First-principles data

When IS4Ta [No. 15] is calculated with HSE06, the calculated energy gap including spin-orbit interaction is 0.00 eV.
When Ir3Si4Zr2 [No. 64] is calculated with r²SCAN, the calculated energy gap including spin-orbit interaction is 0.00 eV.
We ran r²SCAN on AuRh2S4 [No. 227] and found that its calculated energy gap including spin-orbit interaction is 0.00 eV.
When ordered Hf0.25Ti0.75Si [No. 6] is calculated with HSE06, the calculated energy gap including spin-orbit interaction is 0.00 eV.
We ran HSE06 on B8O [No. 11] and found that its calculated energy gap including spin-orbit interaction is 3.40 eV.
When MnPtSi [P-6m2] is calculated with r²SCAN, the calculated energy gap including spin-orbit interaction is 0.00 eV.
When SrZnCmRuO6 [Pc] is calculated with r²SCAN, the calculated energy gap including spin-orbit interaction is 1.14 eV.
When AlRu2Ta [No. 123] is calculated with r²SCAN, the calculated energy gap including spin-orbit interaction is 0.00 eV.
When HgSeSn [No. 63] is calculated with HSE06, the calculated energy gap including spin-orbit interaction is 0.00 eV.
When Sc2Rh3Ir3 [Pmmm] is calculated with r²SCAN, the calculated energy gap including spin-orbit interaction is 0.00 eV.
When Ir (fcc, Fm-3m) is measured, the band gap is 0 eV (a metal, no gap). When hexagonal close-packed Ir is calculated with r²SCAN, the calculated energy gap including spin-orbit interaction is 0.00 eV.
When Bi2Ca8Ir [No. 12] is calculated with r²SCAN, the calculated energy gap including spin-orbit interaction is 0.00 eV.
When Ba4AmO5 [I4] is calculated with r²SCAN, the calculated energy gap including spin-orbit interaction is 0.00 eV.
When Au5InLa [No. 129] is calculated with r²SCAN, the calculated energy gap including spin-orbit interaction is 0.00 eV.
When La2LiTe4 [No. 11] is calculated with HSE06, the calculated energy gap including spin-orbit interaction is 0.00 eV.
When Br4C2Ce4I [No. 12] is calculated with r2SCAN+rVV10, the calculated energy gap including spin-orbit interaction is 0.00 eV.